interstitial H near the interface of SiO2 on relaxed Si0.25Ge0.75(001), site in a-SiO<sub>2</sub> at 5.7 Å from interface no. 2, bound to 1 O in the +1 state and to 1 Si in the -1 state
functional: r2SCAN
remark: one site in one model; one charge is only metastable; the same calculation in HSE06 missed its lab check
thermodynamic charge-state transition energy (+1/0) from the valence band top of Si<sub>0.25</sub>Ge<sub>0.75</sub>: 0.49 eV